Simulation summary

According to LDA on r2SCAN+rVV10 geometries, a vacuum-separated Hf₀.₅Zr₀.₅O₂ (101) slab containing 6 cation planes and constructed from the tetragonal structure (space group P42/nmc) (hkl in the 3.6 × 3.6 × 5.2 Å setting, alternating-plane Hf/Zr ordering, unpassivated, 2 Sm-substituted Hf sites and 1 O vacancy per 45 Å² cell, dopants in the first cation layer from the surface) (remark: not checked against measurements; the doped film is only metastable) has a Sm solution energy with bixbyite Sm₂O₃ as source and monoclinic HfO₂ as sink of -1.063 eV per Sm and a change in vacuum-level offset upon doping (face nearer the dopants minus far face) of -0.23 eV.
According to one-shot HSE06 on r2SCAN+rVV10 orbitals and geometries, a free-standing rutile (P42/mnm) TiO₂(110) slab with 6 cation layers (p(2×1), clean surfaces, 2 Sm on Ti sites plus 1 O vacancy per 38 Å², dopants one cation layer below the surface) (remark: not checked against measurements) has a solution energy (taking up bixbyite Sm2O3 and giving off rutile TiO2) of 0.320 eV per Sm.